Calculations on tetragonal Ge5Sn3 [P-4m2, tetragonal] with HISS yield a computed band gap of 0.0 eV. Calculations on cubic intermetallic CaMgZnAl [F-43m, cubic] (at 3 gigapascals) with r2SCAN meta-GGA yield a density of states within about 0.2 eV of the Fermi level of 0.267 states/eV per atom and a mean Fermi velocity of 10.13 10⁵ m/s. Calculations on rhombohedral SnGeSSe [R3m, rhombohedral] (+1.5% biaxial strain parallel to (0001)) with GGA-PBEsol yield a volume of 23 Å³ per atom. With r2SCAN+D3(BJ), we obtain for rhombohedral lanthanum iridium hydride (LaIrH6) [R-3m, rhombohedral] (+2.4% biaxial strain parallel to (11-20)) (remark: without LO-TO splitting) a highest zone-center phonon of 2150 cm⁻¹.